Simulation summary

formula & system & theory & result \\
\hline
NbSSe & sheet, +1.5% uniaxial strain in its plane, at right angles to a shortest lattice vector & PET-MAD-S 1.6 (machine-learned potential) & strain energy E_s 1.411 meV atom⁻¹; σ_2D (uniaxial, tensile positive) 0.867 N/m \\
defect chalcopyrite CdAl2Te4 & - & RPBE+D3 & m_h* (harmonic average over directions) 0.297 m_0 \\